First-principles data

Task: estimate the r2SCAN on r2SCAN+rVV10 geometries result for a free-standing (100) slab of polar orthorhombic (Pca21) ZrO2 with 4 cation layers (c as the polar axis, uptake of 2 H2O per surface in a 26 Å² cell) (remark: the same calculation in r2SCAN+rVV10 missed its lab check).
Answer: surface formation energy (mean of both faces, relative to the crystal and free H2O at 0 K) -0.13 J/m² and total-energy change on adsorption per H2O added to the pristine slab (negative if stabilizing) -1.623 eV

Task: estimate the one-shot HSE06 on r2SCAN+rVV10 orbitals and geometries result for a free-standing (100) slab of antipolar orthorhombic (Pbca) HfO2 with 6 cation layers (Miller indices referred to a 10.0 × 5.2 × 5.0 Å cell, 3 H2O adsorbed per 26 Å² surface cell on each side) (remark: the same calculation in r2SCAN+rVV10 missed its lab check).
Answer: surface formation energy (mean of both faces, relative to the crystal and free H2O at 0 K) -0.28 J/m² and total-energy change on adsorption per H2O added to the pristine slab (negative if stabilizing) -1.225 eV

Task: estimate the PBEsol on r2SCAN+rVV10 geometries result for a free-standing (101) film of 4 cation layers cut from anatase (I41/amd) TiO2 (2×1 cell, with 2 × (O replaced by 2 F) on each face per 39 Å² cell) (remark: not checked against measurements).
Answer: surface formation energy (mean of both faces, relative to the crystal and free HF and H2O at 0 K) -0.52 J/m², reaction energy relative to the bare film per O replaced by 2 F, consuming HF and releasing H2O (negative if favorable) -1.335 eV and absolute vacuum-level difference between the two surfaces 0.00 eV

Q: What does rev-vdW-DF2 give for the Rh2Si (102) surface in Pnma, No. 62 (outer planes as cut: Rh/Rh/Rh/Rh at depths of 0.0/0.1/0.3/0.7 Å, axes: 5.5 × 3.9 × 7.4 Å) (remark: not checked against measurements)?
A: The surface formation energy (at mid-range chemical potentials) is 2.58 J/m², the surface formation energy (Si-poor limit) is 2.51 J/m² and the surface formation energy (Si-rich limit) is 2.66 J/m².

Q: What does LDA on rescaled PBEsol geometries give for the Cu (775) surface in Fm-3m, No. 225 (miscut from (111), without reconstruction) (remark: not checked against measurements)?
A: The surface formation energy is 1.90 J/m².
Experimentally, Cu (Fm-3m) has a mean surface energy of 1.67 J/m² (near melting point).

Task: estimate the r2SCAN on r2SCAN+rVV10 geometries result for a free-standing (001) film of 6 cation layers cut from polar orthorhombic (Pca21) Hf0.5Zr0.5O2 (polar axis c, Hf and Zr in alternate planes, with 2 H2O taken up on each face and 1 × (H⁺ taken off on the positive face and H⁺ added on the negative face) per 26 Å² cell) (remark: not checked against measurements).
Answer: surface formation energy (mean of both faces, relative to the crystal and free H2O at 0 K) -0.23 J/m², E_rel w.r.t. monoclinic P21/c bulk and H2O(g) at 0 K -8.3 meV per cation and bulk energy difference ΔE, parent phase minus monoclinic (P21/c) phase 55.3 meV per cation

Q: What does RPBE//rev-vdW-DF2 give for the Si2Zr (011) surface in Cmcm, No. 63 (outer planes as cut: Si/Si/Zr/Si2 at depths of 0.0/0.4/0.6/1.1 Å, axes: 3.7 × 14.8 × 3.7 Å) (remark: not checked against measurements; the surface reconstructs far from this termination)?
A: The surface formation energy (at mid-range chemical potentials) is 1.42 J/m².

Q: What does LDA on rescaled PBEsol geometries give for the (40-43) surface of Ru in P63/mmc (unreconstructed, terrace ending in a close pair of planes, vicinal to (10-11), lowest-energy edge termination in PBEsol, whose least coordinated atom is Ru with 8 neighbours) (remark: not checked against measurements)?
A: The surface formation energy is 3.60 J/m².

Task: estimate the RPBE on rescaled PBEsol geometries result for the Mo (210) surface in Im-3m, No. 229 (miscut from (110), without reconstruction) (remark: not checked against measurements).
Answer: surface formation energy 2.94 J/m²
In the lab, Mo (Im-3m) shows a mean surface energy of 2.6 J/m².

Task: estimate the optB88-vdW//rev-vdW-DF2 result for the IrSi (110) surface in Pnma, No. 62 (outer planes as cut: Si/Si/Ir2/Si at depths of 0.0/0.4/0.9/1.4 Å, axes: 5.6 × 3.3 × 6.3 Å) (remark: not checked against measurements).
Answer: surface formation energy (at mid-range chemical potentials) 1.88 J/m²

Q: What does rev-vdW-DF2 give for the Pt2Si (110) surface in I4/mmm, No. 139 (outer planes as cut: Pt2/Si/Pt2/Si at depths of 0.0/1.4/2.8/4.2 Å, axes: 4.0 × 4.0 × 6.0 Å) (remark: not checked against measurements)?
A: The surface formation energy (at mid-range chemical potentials) is 2.26 J/m², the surface formation energy (Si-poor limit) is 1.91 J/m² and the surface formation energy (Si-rich limit) is 2.61 J/m².

Q: What does r2SCAN on r2SCAN+rVV10 geometries give for an isolated slab of 10 cation layers cleaved from bulk α-Al2O3 (corundum, R-3c) along the (11-20) plane (clean slab, indexed to a 4.8 × 4.8 × 13.0 Å bulk cell) (remark: not checked against measurements)?
A: The surface formation energy (mean of both faces) is 2.29 J/m², the energy relative to the bulk α (corundum, R-3c) phase is 254.0 meV per cation and the absolute vacuum-level difference between the two surfaces is 0.00 eV.

Q: What does r2SCAN+rVV10 give for a wurtzite GaN (11-20) slab model (space group P63mc, 10 cation layers, no substrate) (clean slab with optimized in-plane lattice vectors, areas as cleaved) (remark: not checked against measurements)?
A: The surface formation energy (mean of both faces) is 2.19 J/m², the total energy minus that of bulk wurtzite (B4, P63mc) is 391.5 meV per cation and the absolute vacuum-level difference between the two surfaces is 0.00 eV.

Q: What does LDA on rescaled PBEsol geometries give for the Ag (111) surface in Fm-3m, No. 225 (non-reconstructed) (remark: not checked against measurements)?
A: The surface formation energy is 1.17 J/m².
Measurements on Ag (Fm-3m) find a mean surface energy of 1.14 J/m².

Task: estimate the RPBE on rescaled PBEsol geometries result for the NTi (375) surface in Fm-3m, No. 225 (unreconstructed, vicinal to N-ended (111), second lowest-energy edge termination in PBEsol at midway chemical potentials, whose least coordinated atom is N with 2 neighbours, stoichiometric) (remark: not checked against measurements; a single point with large forces left, so relaxing it would change the energy; may include a rearrangement that the flat terrace's cell can't make).
Answer: surface formation energy (chemical potentials midway between the pure elements' limits) 3.09 J/m²

Task: estimate the DFT (PBEsol) result for the (5 -1 1) surface plane of Rh in Fm-3m, No. 225 (miscut from (100), without reconstruction) (remark: not checked against measurements).
Answer: surface formation energy 2.94 J/m²